Q: What does EAM (force field) give for W3Ta8Mo (Immm)?
A: The atomic volume is 17 A^3/atom.